| crystal | space group | system | functional | result |
|---|---|---|---|---|
| Sn5Ge6Si3 | R3m | -1% biaxial strain in the (0001) plane | PET-OMat-S+D3(BJ) (machine-learned potential) | ΔE vs. the undeformed cell 1.971 meV per atom; half-trace of the in-plane stress tensor (compression negative) -1.216 GPa |
| SnHgTeSe | - | two-dimensional structure, +0.75% in-plane uniaxial strain perpendicular to the shortest lattice vector | PET-OMat-S (machine-learned potential) | ΔE vs. the undeformed cell 0.302 meV per atom; uniaxial membrane stress (negative in compression) 0.296 N/m |